* a-InGaZnO4 (low density, 4.75 g/cc), Ga atom (bonded to 4 O; 3.15 Å from the defect) at an O vacancy holding one H (charge -1; as H on metal; the missing O was bonded to 3 In; nearest metals In at 2.0 Å, In at 2.2 Å, In at 2.3 Å, Ga at 3.2 Å and Zn at 3.6 Å): HSE06 on r2SCAN geometries (remark: such values missed their lab check; a learned potential made the glass; it may ionize in a larger cell; metals trap two of the electrons, and in HSE06 such forms are almost never as stable as charge +1) NQCC C_Q for Ga-71 -15.5 MHz
* amorphous SiO2 with 4.1 OH per 100 Å² of surface, reaction [C4H11O2Si]* + Mo(CO)6 → [C4H11O2Si]Mo(CO)5* + CO at a full inhibitor layer of butyltrihydroxysilane (bound by Si(nBu)(OH)3 + H* → SiC4H11O2* + H2O; 2.8 per nm²), 1.45 nm² cell: rev-vdW-DF2//r2SCAN+rVV10 (remark: not checked against measurements; one patch of a glass that a learned potential made; the separated products may be too high; the slab has a lower form) ΔE_rxn (separated reactants → separated products) 0.50 eV